MoF<sub>6</sub>* + Si* → MoF<sub>5</sub>* + SiF* on Mo(110) / rev-vdW-DF2 (remark: this method missed its lab check; an adsorbed state has a lower form, perhaps behind a barrier; only an estimate, as no saddle converged; further bonds break past the saddle) / activation energy relative to the separately adsorbed reactants: 0.62 eV
gaseous Si(CH2Ph)F3, name: (benzyl)trifluorosilane / PBE0-D3(BJ)//ωB97X-D3(BJ) (remark: not checked against measurements) / vertical ionization energy: 8.99 eV / adiabatic ionization energy (AIE): 8.70 eV
reaction chain-C6* → CCCCC* + C* on Al-terminated θ-CuAl2(001), chain-C6: a chain of bare carbon atoms / optB88-vdW//rev-vdW-DF2 (remark: the same calculation in rev-vdW-DF2 missed its lab check; the surface itself rearranges) / E<sub>a</sub> from the adsorbed reactant: 1.35 eV
elementary step *SiH<sub>2</sub>I → *SiHI + *H on the Si/Ti-terminated (131) facet of TiSi<sub>2</sub> (C54 structure, a < b < c) / r2SCAN+rVV10//rev-vdW-DF2 (remark: the same calculation in rev-vdW-DF2 missed its lab check; the barrier may be too low, as DFT didn't follow the whole path) / E<sub>a</sub> from the adsorbed reactant: 0.46 eV
the gas-phase dissociative electron attachment e⁻ + VO2 → VO + O⁻ / r2SCAN-D4//ωB97X-D3(BJ) (remark: not checked against measurements) / thermochemical threshold at 0 K: 4.32 eV
HfO<sub>2</sub>/SiO<sub>2</sub>/Si<sub>0.75</sub>Ge<sub>0.25</sub>(001) (channel strained to Si), Si atom (bonded to 2 Si at 2.39 to 2.45 Å and 1 Ge at 2.46 Å; 0.0 Å from the defect's centre; 0.1 Å into the Si0.75Ge0.25 from the Si0.75Ge0.25/SiO2 interface at the channel's upper face) at a Si dangling bond (backed by two Si and one Ge) (charge -1; 0.1 Å into the Si0.75Ge0.25 from the Si0.75Ge0.25/SiO2 interface at the channel's upper face) in a stack / r2SCAN ΔSCF on HSE06 geometries (remark: atoms' shifts narrowly missed their lab check; one small model of the interface; the alloy is an ordered stand-in; the frozen core made Si's shifts 12% too large in test molecules) / E<sub>B</sub>(Si 2p) − ⟨E<sub>B</sub>⟩(Si 2p inside defect-free Si<sub>0.75</sub>Ge<sub>0.25</sub>): -1.14 eV
methylated amorphous SiO2 (a model of SiOCH), with 2.8 Si-CH3 and 1.4 OH per nm², reaction O-H* + Ru(PhEt)(Et-chd) → O-Ru(Et-chd)(PhEt·H)* (Ru(PhEt)(Et-chd) = (1-ethyl-1,4-cyclohexadiene)(ethylbenzene)ruthenium), 1.45 nm² cell, gas at 10 Pa / transition-state theory on r2SCAN+rVV10 (remark: this method missed its lab check on sticking probabilities; a lower path may exist; one patch of a glass that a learned potential made; the product can fall back, so it assumes a further step that takes 1 s; the slab may have a lower form; with estimated vibrations) / log10 of the net turnover frequency in s⁻¹ at 150 °C, neglecting competing reactions: -13.1 / log10 of the net turnover frequency in s⁻¹ at 250 °C, neglecting competing reactions: -13.7 / log10 of the net turnover frequency in s⁻¹ at 350 °C, neglecting competing reactions: -14.1 / log10 of the net turnover frequency in s⁻¹ at 450 °C, neglecting competing reactions: -14.4
amorphous Al<sub>2</sub>O<sub>3</sub> with a surface fluorine density of 7.2 nm⁻², surface Al atom (bonded to F and 3 O, and to C of the adsorbate; 1.4 Å below the adsorbate-free surface's top heavy atom) beside intact adsorbed AlMe3, θ = 0.90 nm⁻² / PBEsol ΔSCF on r2SCAN+rVV10 geometries (remark: its lab check passed, but had no case like this; one small patch, and a learned potential made the glass; the surface is metastable, as it has a lower form; partly dissociated, with a bond stretched by over 18%; at best metastable, as a reacted form is lower; a bond of the surface opens) / Al 2p3/2 core-level shift with respect to the substrate line: -0.09 eV
RuI<sub>3</sub>* ⟶ RuI<sub>2</sub>* + I* dissociation on the mixed Ru/Si-terminated (110) facet of RuSi (CsCl type) / rev-vdW-DF2 / TS Ru···I distance (bond cleavage): 3.76 Å / magnitude of the imaginary frequency at the transition state in the rigid-slab approximation: 26 cm⁻¹ / net Bader charge of the adsorbate at the transition state: -1.11 e / ZPE(TS) − ZPE(reactant state): 0.00 eV
gas-phase dissociative electron attachment e⁻ + BMeEt → BMe + C2H5⁻ / PBE0-D3(BJ)//ωB97X-D3(BJ) (remark: not checked against measurements) / thermochemical threshold at 0 K: 3.66 eV
bilayer of WSSe (S-W-Se from the bottom) midway between AbA BaB and AbA CbC stacking, site letters run upward through the stack, cations lowercase and anions uppercase / rev-vdW-DF2 (remark: not checked against measurements) / electrostatic potential difference (vacuum above minus vacuum below): 1365.2 mV
interstitial H at the Σ5 (310)[001] symmetric tilt grain boundary in fluorite NiSi2, one solute atom per 0.92 nm² / GGA-PBEsol (remark: not checked against measurements) / segregation energy at the most stable site, relative to an interstitial site in bulk NiSi<sub>2</sub> (negative = favourable): -1.05 eV
monoclinic zirconia, Te<sub>O</sub>, O site with 4 Zr ligands, mean bond length 2.21 Å, net spin moment 0 μB when the charge is +6 and 1 μB when it is +5 / HISS + one-dimensional multiphonon theory with HSE06 coupling (remark: it has rearranged away from the named sites; one charge is never the lowest (negative U); an unsure charge correction; one vibration describes it poorly; other routes probably dominate; such values missed their lab check badly, and real capture can be far faster) / electron capture cross section by direct multiphonon emission at 300 K for the defect in charge state +6: 8.1e-22 cm²
orthorhombic Ru<sub>2</sub>Si (Pnma), geometry optimized at the r²SCAN level, axis convention b < a < c / HSE06 + Boltzmann transport with a constant mean free path (remark: the same calculation in r2SCAN missed its lab check; a component's sign depends on the scattering that is assumed) / ordinary low-field Hall coefficient R<sub>H</sub> for B ∥ a at 295 K (negative for electrons): 0.845 ×10⁻¹⁰ m³/C / ordinary low-field Hall coefficient R<sub>H</sub> for B ∥ b at 295 K (negative for electrons): 1.17 ×10⁻¹⁰ m³/C / weak-field ordinary Hall constant at 295 K for a c-axis field (positive if hole-like): 0.070 ×10⁻¹⁰ m³/C / directionally averaged low-field Hall coefficient R<sub>0</sub> at T = 295 K: 0.694 ×10⁻¹⁰ m³/C
gas-phase reaction Zn(hfac)2 + H2O → Zn(OH)(hfac) + Hhfac, hfac: hexafluoroacetylacetonato / r2SCAN-D4//PBE0-D3(BJ) (remark: not checked against measurements) / 298 K reaction enthalpy: 110.5 kJ/mol
monoclinic HfO2 (P21/c), Ta on Hf's site next to interstitial N, charge 0, at a 3-fold site of O, C1 symmetry, local vibrational mode: the only one, mainly a stretch of O-N / PBEsol at r2SCAN's lattice (remark: its lab check passed, but had no case like this) / ω<sub>harm</sub>: 926 cm⁻¹
Al3Sc (Pm-3m), 0.2 at.% excess Sc / r2SCAN + dilute-defect thermodynamics (remark: this method missed its lab check on diffusion in compounds; no saddle was resolved above the path's highest minimum; the saddle point is unconfirmed) / apparent activation energy for interstitial-mediated diffusion at 300 °C, Al interstitial, formation plus migration: 3.61 eV
clean Ru(0001) surface, bis(ethylcyclopentadienyl)ruthenium adsorbed on a full inhibitor layer of butanal (bound by butanal → C4H7O* + ½ H2; 3.8 per nm²), less one molecule per cell,, A = 1.57 nm² per cell / transition-state theory on optB88-vdW//r2SCAN+rVV10 (remark: not checked against measurements; the inhibitors move aside, over an unknown barrier; with estimated vibrations) / Arrhenius activation energy for molecular desorption (250 °C): 1.08 eV / lg(k<sub>des</sub>/s⁻¹), molecular desorption, T = 150 °C: 5.4 / lg(k<sub>des</sub>/s⁻¹), molecular desorption, T = 250 °C: 7.9 / lg(k<sub>des</sub>/s⁻¹), molecular desorption, T = 350 °C: 9.5
gas-phase dissociation SiMe(OEt)2 → Si(OEt)2 + CH3 / PBE0-D3(BJ)//ωB97X-D3(BJ) (remark: not checked against measurements) / BDE at 0 K: 1.84 eV
amorphous indium zinc oxide with an atomic In:Zn ratio of 1:3, Zn atom (bonded to 4 O; 3.95 Å from the defect) at an O vacancy holding two H (charge 0; as two H on metals; the missing O was bonded to 1 In and 3 Zn; nearest metals Zn at 2.1 Å, Zn at 2.1 Å, Zn at 2.3 Å, In at 2.3 Å and Zn at 3.2 Å) / HSE06 on r2SCAN geometries (remark: such values missed their lab check; a learned potential made the glass) / ⁶⁷Zn quadrupolar coupling constant C_Q: 23.7 MHz
β-nickel monoaluminide / GGA-PBEsol (remark: not checked against measurements) / Drude plasma frequency squared, (ħω_p,D)²: 52.3 eV²
gaseous ZrClBr⁻, anion of: bromochlorozirconium / ωB97M-V//ωB97X-D3(BJ) (remark: a ground state's spin is unsure) / spin multiplicity of the lowest electronic state: 2
gaseous CrO, name: chromium monoxide / ωB97M-V//ωB97X-D3(BJ) (remark: a ground state's spin is unsure) / Cr(3d) character of the attached electron's orbital at the anion's equilibrium geometry: 41 % / O(2p) character of the attached electron's orbital at the anion's equilibrium geometry: 40 % / proportion of the additional electron's orbital in the relaxed negative ion not described by the free atoms' occupied shells: 19 % / excess-electron orbital RMS radius (optimised anion): 1.6 Å
HfO<sub>2</sub> in the antipolar Pbca structure with a cation-site Ce doping level of 6.25%, lattice-matched to the polar phase's (111) plane under 0% biaxial strain, own minimum-energy orientation, cation disorder from a single Hf<sub>30</sub>Ce<sub>2</sub>O<sub>64</sub> SQS / r2SCAN meta-GGA (remark: not checked against measurements) / pseudocubic short-axis length: 5.048 Å / intermediate axis length of the pseudocubic unit cell: 5.088 Å / longest edge of the pseudocubic cell: 5.253 Å